First-principles data

We ran r²SCAN+rVV10 on the (110) surface plane of B2 ScAg [Pm-3m] (9.7 Å film) and found that its electron work function is 3.78 eV.

When the (110) surface of zinc-blende SiGe [F-43m] (9.8 Å film, hydrogen-capped) is calculated with DFT (PBEsol), the ionization energy is 4.47 eV.

When Zr₆C₂PN [R3] is calculated with DFT (PBEsol) (remark: doubtful: it includes the strain energy of another functional's geometry), the alloy formation enthalpy from the R3c parent compounds Zr₃CN and Zr₃CP is 12.90 meV per atom.

When the hafnium zirconium oxide HfZrO₄ [P2₁] is calculated with DFT (r2SCAN), the formation energy from the elements is -3.77 eV atom⁻¹.

We ran hybrid DFT (HSE06) on the (10-10) surface of Pb6S5Se [P-3m1] (3.6 Å film) (remark: doubtful: the step to a band edge, which was taken from another method's bands, may not hold here) and found that its theoretical energy gap is 1.49 eV.

When the (010) surface of Ir3Rh [C2/m] (4.1 Å film) is calculated with DFT (r2SCAN) (remark: doubtful: it includes the strain energy of another functional's geometry), the surface formation energy is 2.99 J m-2.

We ran DFT (PBEsol) on a neutral germanium antisite on the nitrogen site (GeN) (site 2 of 2) in beta-Ge₃N₄ [P6₃/m] (28-atom cell, Ge-rich) and found that its E_form is 4.16 eV.

When the (10-10) surface of CoPd [R-3m] (4.6 Å film) is calculated with MEAM (force field), the surface formation energy is 1.97 J m-2.

When the (100) surface plane of zirconium titanium oxide ZrTiO₄ [I-4m2] (9.7 Å film) is calculated with PW91, the ionization energy is 6.43 eV.

We ran DFT (PBE) on a sulfur-on-chlorine substitution (SCl) in CaCdPCl [Pmm2] (25% S) (remark: doubtful) and found that its total spin moment ms of the cell is 0.140 μB and its maximum local spin moment is 0.012 μB.

When the (11-20) surface plane of TiMo₃C₂N₂ [P-3m1] (5.7 Å film) is calculated with DFT (LDA), the electron work function is 4.18 eV.

We ran SevenNet-0 (machine-learned potential) on a carbon-on-nitrogen substitution (CN) (next to 3 Hf and 3 Ti) in hafnium titanium nitride HfTi₃N₄ [R-3m] (1 in 16) and found that its substitution energy is 1.57 eV.

We ran DFT (PBEsol) on an isolated sheet of Bi₃SbSe₆ (remark: doubtful) and found that its CBM depth below vacuum is 5.08 eV.

We ran DFT (PBEsol) on CsRbRe2N4F4 [C2] and found that its Cs–neighbour distance averaged over the 10 closest atoms is 3.034 Å and its Rb–neighbour distance averaged over the 10 closest atoms is 3.010 Å.

We ran PBE+D3(BJ) on BiSb₃Se₄Te₂ [Pm] and found that its cell parameter a is 7.178 Å, its cell parameter along the b axis is 4.135 Å, its lattice parameter c is 9.888 Å, its density ρ is 6.678 g/cm^3, its mean nearest-neighbour distance is 2.857 Å and its conventional unit cell angle β is 103.9 °.

We ran BLYP on the (010) surface plane of Bi₃SbS₂Te₄ [Cm] (4.2 Å film) (remark: doubtful: it includes the strain energy of another functional's geometry) and found that its surface formation energy is 0.06 J m-2.

We ran DFT (PBE) on the (001) surface plane of titanium boride TiB [Pnma] (9.1 Å film) (remark: doubtful: it includes the strain energy of another functional's geometry) and found that its surface formation energy is 3.12 J m-2.

When an iron-on-platinum substitution (FePt) (site 1 of 3) in a sheet of Pt₄SSe₇ (1 in 8) is calculated with DFT (PBEsol) (remark: doubtful), the ionization energy is 5.20 eV.

When Sr₂TeS [P4/mmm] is calculated with r²SCAN0, the theoretical energy gap is 3.63 eV.

We ran DFT (PBE) on a gallium-on-germanium substitution (GaGe) (next to 1 Ge and 3 Sn) in Ge₃Sn [P3m1] (1 in 27) and found that its DOS within ~0.4 eV of EF is 0.134 states/eV per atom.

We ran DFT (PBE) on a neutral missing aluminum atom (VAl) (site 1 of 2) in indium aluminum phosphide In₃Al₂P₅ [Cm] (30-atom cell) (remark: doubtful: the moment doesn't fit the electron count, so bands are partly filled on this k-mesh) and found that its total spin moment ms of the cell is 1.297 μB and its maximum local spin moment is 0.204 μB.

When the (001) surface plane of rutile-type ZrO₂ (8.1 Å film) is calculated with LAK (remark: doubtful: it includes the strain energy of another functional's geometry), the surface formation energy is 2.06 J m-2. In the lab, ZrO2 (monoclinic, P21/c) shows a mean surface energy of 1.9 J/m² (surface enthalpy, derived from calorimetric data).

When the (001) surface of CaWO4 [I41/a] (11.5 Å film) is calculated with DFT (PBE), the mean nearest-neighbour distance is 1.908 Å, the film thickness (nucleus to nucleus) is 10.56 Å and the minimum interatomic distance is 1.783 Å.

We ran DFT (r2SCAN) on the (0001) surface of hcp Ru [P63/mmc] (8.6 Å film) and found that its electron work function is 4.98 eV. In experiments on it, the work function is 5.52 eV (single crystal, (0001) face, photoemission).

When the (10-10) surface of PdCo2 [P-3m1] (9.1 Å film) is calculated with MEAM (force field), the surface formation energy is 2.01 J m-2.

When the (100) surface plane of MoPt2-type VPt₂ [Immm] (9.6 Å film) is calculated with DFT (PBE), the DOS within ~0.2 eV of EF is 0.959 states/eV per atom.

When a neutral aluminum antisite on the ruthenium site (AlRu) in Heusler TiRu₂Al [Fm-3m] (32-atom cell) is calculated with DFT (r2SCAN) (remark: doubtful), the DOS within ~0.4 eV of EF is 0.518 states/eV per atom.

When cubic ZnSe is calculated with DFT (PBEsol), the optical anisotropy Δn (ne − no) is 0.000.

We ran DFT (LDA) on spinel Mn₂TiO₄ [Fd-3m] (remark: not the ground state) and found that its maximum local spin moment is 4.622 μB. In experiments on Mn2TiO4 (α, P4122), the ordered moment is 4.8 μB (for Mn, Mn II and Mn III sites, neutron diffraction).

When the (001) surface plane of Au-Ni-Sn compound Au₂Ni₃Sn₂ [C2/m] (15.1 Å film) is calculated with MACE-MPA-0 (machine-learned potential), the surface formation energy is 0.96 J m-2.

When the Sc-Ta-Mn-Co compound ScTaMnCo [P4mm] is calculated with DFT (PBEsol), the lowest ω_opt(Γ) (< 0 if imaginary) is 109.1 1/cm.

We ran AM05 on a neutral hydrogen interstitial defect (Hᵢ) in rutile CrO₂ [P4₂/mnm] (24-atom cell) and found that its DOS within ~0.4 eV of EF is 0.307 states/eV per atom, its spin polarization near the Fermi level is 96.06 %, its total spin moment ms of the cell is 17 μB and its maximum local spin moment is 2.143 μB.